a shorted capacitor of polar (Pca21) HfO2 (001) between Ru(0001) electrodes, 8 cation planes thick, hcp Ru strained to fit the film, abrupt single-domain model, polarization counted from cubic fluorite, polarized from bottom to top, with one O moved from the film's outermost layer into the electrode at the top interface, one per 79 Å², neutral cell, planes counted from the interface that the polarization points away from; r2SCAN+rVV10 (remark: not checked against measurements; the electrode is strained by up to 6.4%); LDOS at EF (cation plane 1): 0.071 per eV per cation; LDOS at EF (cation plane 2): 0.0041 per eV per cation; LDOS at EF (cation plane 3): 0.00026 per eV per cation; LDOS at EF (cation plane 4): 2.2e-05 per eV per cation; LDOS at EF (cation plane 5): 5.3e-05 per eV per cation; LDOS at EF (cation plane 6): 0.00059 per eV per cation
short-circuited metal-insulator-metal stack (metal: Mo(110), insulator: wurtzite Al₀.₆₇Sc₀.₃₃N(0001)), 8 cation planes thick, ordered alloy with zigzag chains of the rarer cation, bcc Mo strained to fit the film, abrupt single-domain model, with Ru in place of the metal of the electrode's first plane at its top interface, polarized toward the top interface, planes counted from the interface that the polarization points away from; r2SCAN+rVV10 (remark: not checked against measurements; an electrode reconstructed); LDOS at EF (cation plane 1): 0.045 per eV per cation; LDOS at EF (cation plane 2): 0.0048 per eV per cation; LDOS at EF (cation plane 3): 0.00068 per eV per cation; LDOS at EF (cation plane 4): 0.00011 per eV per cation; LDOS at EF (cation plane 5): 0.00023 per eV per cation; LDOS at EF (cation plane 6): 0.0015 per eV per cation
shorted Hf₀.₅Zr₀.₅O₂-based FeCAP (Pca21 phase, (111) orientation) with Ir(111) electrodes, 6 cation planes thick, ordered alloy, fcc Ir strained to fit the film, abrupt single-domain model, polarization counted from cubic fluorite, polarized from bottom to top, with one O vacancy in the outermost layer at the bottom interface, one per 45 Å², neutral cell, planes counted from the interface that the polarization points away from; r2SCAN+rVV10 (remark: not checked against measurements); LDOS at EF (cation plane 1): 0.072 per eV per cation; LDOS at EF (cation plane 2): 0.0043 per eV per cation; LDOS at EF (cation plane 3): 0.00023 per eV per cation; LDOS at EF (cation plane 4): 0.00022 per eV per cation; LDOS at EF (cation plane 5): 0.0041 per eV per cation; LDOS at EF (cation plane 6): 0.068 per eV per cation
ferroelectric orthorhombic (Pca2_1) Hf₀.₅Zr₀.₅O₂(001) sandwiched between RuAl(110) electrodes under short-circuit conditions, 8 cation planes thick, ordered alloy, CsCl-type RuAl strained to fit the film, abrupt single-domain model, polarization counted from cubic fluorite, with 1/2 O added and 1/2 H added for each outermost cation at its top interface, polarized away from the top interface, planes counted from the interface that the polarization points away from; r2SCAN+rVV10 (remark: not checked against measurements); LDOS at EF (cation plane 1): 0.022 per eV per cation; LDOS at EF (cation plane 2): 0.0016 per eV per cation; LDOS at EF (cation plane 3): 9.8e-05 per eV per cation; LDOS at EF (cation plane 4): 8.7e-06 per eV per cation; LDOS at EF (cation plane 5): 4.2e-05 per eV per cation; LDOS at EF (cation plane 6): 0.00045 per eV per cation